Task: estimate the DFT-r2SCAN result for NaMgZnAlTe₄ [Pc].
Answer: shear elastic modulus 12 GPa and Young modulus 32 GPa

Task: estimate the DFT-r2SCAN result for Ba₁₆TiOsW₆O₄₀ [P1].
Answer: B0 77 GPa

Q: What does DFT-HSE06 give for In₅SbAs₄ [I4̄]?
A: The formation enthalpy is -0.31 eV/atom.

Q: What does DFT-r2SCAN give for the (041) facet of samarium manganese silicide SmMnSi₂ [Cmcm]?
A: The surface energy γ is 1.29 J/m².

Task: estimate the DFT-r2SCAN result for the (010) facet of chromium niobium oxide Cr₇Nb₅O₂₄ [Cmm2].
Answer: ΔE_ads of undissociated H₂O at the r²SCAN level -1.30 eV

Q: What does r2SCANh give for Zn8Ge6IrNbO24 [P-1] (no spin)?
A: The formation enthalpy is -1.70 eV/atom.

Q: What does DFT-r2SCAN give for the (101̄0) facet of Zr₂Fe₂GeSi [P6̄]?
A: The surface energy γ is 2.18 J/m².

Task: estimate the DFT-r2SCAN result for Ta₂Bi intermetallic [P4/nmm].
Answer: B0 57 GPa

Q: What does DD-r2SCANH give for Er₂O₂(CN₂) [P3̄m1] (remark: 4f levels left out)?
A: The calculated band gap Eg is 6.23 eV.

Task: estimate the DFT-r2SCAN result for Hf₄C₃O₂ [P3̄m1].
Answer: formation enthalpy -1.85 eV/atom

Q: What does DFT-r2SCAN give for the (212) facet of HfGaAl₂ intermetallic [P4/mmm]?
A: The surface energy γ is 1.20 J/m².

Task: estimate the RPBE result for the (116) facet of hafnium digermanide (HfGe₂) [I4₁/amd].
Answer: RPBE molecular adsorption energy of H₂ -0.22 eV

Q: What does DFT-HSE06 give for Zr₄Se₃S₅ [R3m]?
A: The calculated smallest direct gap is 0.84 eV.

Task: estimate the r2SCAN+rVV10 result for MgNi8Zn11Ge4 [Imm2].
Answer: formation enthalpy -0.23 eV/atom

Task: estimate the DFT-r2SCAN result for the (20-23) surface of YZrRe3Os [P-6m2].
Answer: surface energy γ 2.74 J/m²

Task: estimate the r2SCAN+rVV10 result for a neutral Se vacancy (VSe) in cesium mercury selenide Cs₂HgSe [Fm3̄m].
Answer: total magnetic moment difference (cell with one vacancy minus perfect cell) 0.00 μ_B